Simulation summary

* LiAgPdH2 (Cmcm): r2SCAN formation energy -0.2 eV atom⁻¹
* 2H-NbS₂, free-standing 2D crystal, 2 layers: vdW-DF-C09 work function Φ 6.2 eV
* In₂GaAlSb₄ (R3m), neutral vacancy on the aluminum sublattice, 32-atom cell, from the pure elements: PET-MAD-S 1.6 (machine-learned potential) defect formation energy 2.6 eV
* In₃P₂As (I4/mmm), (100) surface, 5.9 Å film: r2SCAN mean nearest-neighbour (NN) spacing 2.713 Å, film thickness (nucleus to nucleus) 4.073 Å, minimum distance between any two atoms 2.684 Å
* TiCrSb₂, (101̄0)-oriented film, about 14 Å thick, with P for the outermost Sb: r2SCAN (remark: doubtful) work function Φ 4.7 eV
* Ta₆CN₂ (P312): PBEsol cell volume per atom 13 Å³ per atom
* MgO (F4̄3m), (110) surface, 9.6 Å film: PBE conduction band minimum below the vacuum level 2.5 eV; vs measured: MgO (Fm-3m): electron affinity = 1 eV
* defect chalcopyrite ZnGa2Te4 (I-4): r2SCAN density ρ 5.520 g/cm^3, mean nearest-neighbour (NN) spacing 2.643 Å, lattice parameter a 6.015 Å, unit cell dimension c 11.89 Å, average distance between Ga and its 4 nearest neighbours 2.641 Å; vs measured: density = 5.67 g/cm³ (defect chalcopyrite, structure uncertain), a = 5.937, c = 11.87 Å (defect chalcopyrite, 298 K, structure assignment uncertain)
* Mg₂Zn₂SiGeO₈ (Imm2): PBEsol average distance between Ge and its 4 nearest neighbours 1.780 Å
* Hf₂S₂SeTe (P3m1), neutral vacancy on the hafnium sublattice (6-fold site), 24-atom cell: rVV10 (remark: doubtful: the cell, or its vacuum, may be too small for this result) electronic DOS in a window of about ±0.4 eV centered on the Fermi energy 0.204 states/eV per atom
* Ga₄Al₂P₃Sb₃ (Cm): GW (G₀W₀@PBE) calculated band gap Eg 0.7 eV
* NaPt₃B (P6/mmm), palladium incorporated on the platinum sublattice, 1 in 18: AM05 (remark: doubtful: it includes the strain energy of another functional's geometry) substitution energy 0.2 eV